Calculated properties

When Gd substituting for Y (6-fold site) in Y3InN2 [P63/mmc] (1 in 18) is calculated with r2SCAN, the energy of substitution is 0.35 eV. We ran PBEsol on As substituting for Bi in La3Cu3Bi4 [I-43d] (1 in 16) and found that its energy of substitution is -0.30 eV. When Zr substituting for Y (5-fold site) in Y4C5 [Pbam] (1 in 16) is calculated with HSE06, the energy of substitution is -0.64 eV. We ran r2SCAN on W substituting for Cr in Z-phase NbCrN (1 of 8 replaced) and found that its energy of substitution is -0.03 eV. We ran HSE06 on Sn substituting for In (site 7 of 7) in In7GaP6As2 [P3m1] (1 of 21 replaced) (remark: doubtful) and found that its energy of substitution is 1.41 eV. When Zr substituting for Ta in TaTi3Si2Ge2 [Pmm2] (1 in 4) is calculated with HSE06 (remark: doubtful: it includes the strain energy of another functional's geometry), the energy of substitution is -0.62 eV. When Si substituting for C in Zr2AuC [P63/mmc] (1 in 8) is calculated with SOGGA (remark: doubtful: it includes the strain energy of another functional's geometry), the energy of substitution is 1.92 eV. When W substituting for Cr in intermetallic CrPd2Au [P4/mmm] (1 of 8 replaced) is calculated with r2SCAN, the energy of substitution is 0.65 eV. We ran PET-OMat-S (machine-learned potential) on Ti substituting for In in InAs (indium arsenide) (1 of 16 replaced) and found that its energy of substitution is 0.04 eV. We ran PBEsol on Br substituting for O in scheelite-type hafnium germanate (1 of 16 replaced) and found that its energy of substitution is 6.70 eV. When Ag substituting for Cu in barium iridium copper oxide Ba2IrCuO6 [Fm-3m] (1 of 4 replaced) is calculated with r2SCAN (remark: doubtful), the energy of substitution is 1.59 eV. When Au substituting for Zn in intermetallic TiCu4ZnAl2 [P4/mmm] (1 of 4 replaced) is calculated with HSE06, the energy of substitution is 0.12 eV. We ran r2SCAN on Pt substituting for Cu (next to 7 Cu, 2 Ni and 3 Zn) in intermetallic NiCu7Zn4 [P-1] (1 of 14 replaced) and found that its energy of substitution is -0.68 eV. When Sc substituting for Hf in titanium hafnium molybdenum carbide Ti2Hf2MoC5 [R-3m] (1 of 8 replaced) is calculated with PET-MAD-S 1.6 (machine-learned potential), the energy of substitution is 0.54 eV. We ran r2SCAN on Hf substituting for Yb (3-fold site) in intermetallic Yb5Cu2Cd [Fmmm] (1 of 20 replaced) (remark: doubtful: it includes the strain energy of another functional's geometry) and found that its energy of substitution is 1.54 eV. We ran SevenNet-0 (machine-learned potential) on O substituting for N in TaN (tantalum nitride) [I4_1md] (1 of 18 replaced) and found that its energy of substitution is -0.52 eV.